DFT results

amorphous SiO2 with 4.1 OH per nm², reaction [C7H17NO2Si]H* + MoO2Cl2 → [C7H17NO2Si]MoO2Cl* + HCl at a full inhibitor layer of (3-aminopropyl)triethoxysilane (bound by APTES + H* → SiC7H18NO2* + C2H6O; 1.4 per nm²), 1.45 nm² cell | r2SCAN+rVV10 (remark: one patch of a glass that a learned potential made; the slab has a lower form) | reacting H-Cl distance at the transition state: 1.54 Å | reacting Mo-N distance at the transition state: 2.05 Å | reacting N-H distance at the transition state: 1.30 Å | reacting Mo-Cl distance at the transition state: 3.89 Å
Cu2O(100) slab with 5.6 bridge-bonded OH per nm² (native Cu oxide model), reaction O-H* + HfCl4 → O-HfCl3* + HCl at a full inhibitor layer of acetic acid (bound by AcOH + OH* → C2H3O2* + H2O; 5.6 per nm²), less one molecule per cell,, 1.43 nm² cell | r2SCAN+rVV10 (remark: an unconfirmed saddle) | reacting H-Cl distance at the transition state: 1.44 Å | reacting Hf-O distance at the transition state: 2.05 Å | reacting O-H distance at the transition state: 1.39 Å | reacting Hf-Cl distance at the transition state: 2.75 Å
W native oxide, modeled as a-WO3 with 4.1 OH/nm², reaction O-H* + MoCl5 → O-MoCl4* + HCl at a full inhibitor layer of butylphosphonic acid (bound by BuPO3H2 + OH* → PC4H10O3* + H2O; 1.4 per nm²), less one molecule per cell,, 1.46 nm² cell | r2SCAN+rVV10 (remark: one patch of a glass that a learned potential made) | reacting H-Cl distance at the transition state: 1.46 Å | reacting Mo-O distance at the transition state: 1.98 Å | reacting O-H distance at the transition state: 1.32 Å | reacting Mo-Cl distance at the transition state: 2.69 Å
a-TiO2 (4.1 OH/nm²), reaction O-H* + TiCl4 → O-TiCl3* + HCl at a full inhibitor layer of butanethiol (bound by BuSH + OH* → C4H9S* + H2O; 2.7 per nm²), less one molecule per cell,, 1.46 nm² cell | r2SCAN+rVV10 (remark: an unconfirmed saddle; one patch of a glass that a learned potential made) | reacting H-Cl distance at the transition state: 1.40 Å | reacting Ti-O distance at the transition state: 1.96 Å | reacting O-H distance at the transition state: 1.47 Å | reacting Ti-Cl distance at the transition state: 3.27 Å
bare Pt(111), reaction [C2H4O]H* + MoO2Cl2 → [C2H4O]MoO2Cl* + HCl at a full inhibitor layer of ethanol (bound by EtOH → C2H5O* + ½ H2; 4.2 per nm²), less one molecule per cell,, 1.67 nm² cell | r2SCAN+rVV10 (remark: an unconfirmed saddle) | reacting H-Cl distance at the transition state: 1.47 Å | reacting Mo-O distance at the transition state: 2.03 Å | reacting O-H distance at the transition state: 1.31 Å | reacting Mo-Cl distance at the transition state: 2.88 Å
a-HfO2 (6.7 OH/nm²), reaction O-H* + HfCl4 → O-HfCl3* + HCl at a full inhibitor layer of (dimethylamino)trimethylsilane (bound by SiMe3(NMe2) + H* → SiC3H9* + C2H7N; 2.5 per nm²), 1.19 nm² cell | r2SCAN+rVV10 (remark: one patch of a glass that a learned potential made) | reacting H-Cl distance at the transition state: 1.37 Å | reacting Hf-O distance at the transition state: 2.09 Å | reacting O-H distance at the transition state: 1.55 Å | reacting Hf-Cl distance at the transition state: 2.92 Å
a-Al2O3 (7.2 OH/nm²), reaction O-H* + MoCl5 → O-MoCl4* + HCl at a full inhibitor layer of isopropanol (bound by iPrOH + OH* → C3H7O* + H2O; 3.6 per nm²), less one molecule per cell,, 1.11 nm² cell | r2SCAN+rVV10 (remark: one patch of a glass that a learned potential made; the slab has a lower form) | reacting H-Cl distance at the transition state: 1.47 Å | reacting Mo-O distance at the transition state: 1.93 Å | reacting O-H distance at the transition state: 1.31 Å | reacting Mo-Cl distance at the transition state: 2.73 Å
m-ZrO2(-111) hydroxylated with 4.5 bridging OH nm⁻², reaction O-H* + HfCl4 → O-HfCl3* + HCl at a full inhibitor layer of (dimethylamino)trimethylsilane (bound by SiMe3(NMe2) + H* → SiC3H9* + C2H7N; 3.0 per nm²), less one molecule per cell,, 1.33 nm² cell | r2SCAN+rVV10 | reacting H-Cl distance at the transition state: 1.40 Å | reacting Hf-O distance at the transition state: 2.12 Å | reacting O-H distance at the transition state: 1.47 Å | reacting Hf-Cl distance at the transition state: 3.22 Å
β-Si3N4(0001) with mixed OH/NH termination (6.0 and 6.0 groups per nm², respectively), reaction O-H* + MoO2Cl2 → O-MoO2Cl* + HCl at a full inhibitor layer of bis(dimethylamino)dimethylsilane (bound by SiMe2(NMe2)2 + H* → SiC4H12N* + C2H7N; 2.0 per nm²), less one molecule per cell,, 1.50 nm² cell | r2SCAN+rVV10 (remark: the slab has a lower form) | reacting H-Cl distance at the transition state: 1.51 Å | reacting Mo-O distance at the transition state: 1.96 Å | reacting O-H distance at the transition state: 1.25 Å | reacting Mo-Cl distance at the transition state: 2.88 Å
pristine TiN(100), reaction [C4H9O3P]H* + MoOCl4 → [C4H9O3P]MoOCl3* + HCl at a full inhibitor layer of butylphosphonic acid (bound by BuPO3H2 → PC4H10O3* + ½ H2; 5.6 per nm²), less one molecule per cell,, 1.78 nm² cell | r2SCAN+rVV10 | reacting H-Cl distance at the transition state: 1.72 Å | reacting Mo-O distance at the transition state: 2.44 Å | reacting O-H distance at the transition state: 1.06 Å | reacting Mo-Cl distance at the transition state: 3.00 Å
a-Ta2O5 (4.7 OH/nm²), reaction O-H* + HfCl4 → O-HfCl3* + HCl at a full inhibitor layer of aniline (bound by aniline + OH* → C6H6N* + H2O; 3.9 per nm²), less one molecule per cell,, 1.27 nm² cell | r2SCAN+rVV10 (remark: one patch of a glass that a learned potential made; the slab has a lower form) | reacting H-Cl distance at the transition state: 1.43 Å | reacting Hf-O distance at the transition state: 2.04 Å | reacting O-H distance at the transition state: 1.35 Å | reacting Hf-Cl distance at the transition state: 3.12 Å